DFT results

the study of a defect (r2SCAN, along one configuration coordinate) run on CuZn10Ga3Al4V6N24 in P1, Li on Zn's site finished: RT width of the acceptor PL band = 0.30 eV, total Huang-Rhys (HR) factor of the defect centre = 3.3
r²SCAN run on cubic Rb₂Se, As(Se) finished: RT width of the acceptor PL band = 0.34 eV, total Huang-Rhys (HR) factor of the defect centre = 29.2